aluminium (Al) (Fm-3m, no. 225), tungsten replacing aluminum at the 60-degree (1/2)⟨110⟩ dislocation, slip vector 1/2⟨110⟩ on (111), line sense along ⟨110⟩, one defect per 8.5 Å of dislocation length
functional: DFT (PBEsol)
nearest-neighbor distance of W at the dislocation core: 2.67 Å
Loewdin partial charge of the tungsten atom at the dislocation core: 0.05 e
core-centre distance of the minimum-energy site: 1.0 Å
percentage excess in Voronoi volume at its preferred site in the pristine core: -1.8 %

extra tungsten atom in fluorosilicate glass (SiOF) with F content of 7%, net charge +3, mean of per-cell minimum-energy sites
functional: DFT (r2SCAN)
remark: this method missed its lab check; the glass is a bond-switching model
first-neighbour distance of the W atom: 2.10 Å